Calculated properties

Calculations on Cs₂MnO₄ (cesium manganate) [Cc, monoclinic] with r2SCAN+U yield a calculated band gap Eg of 0.53 eV.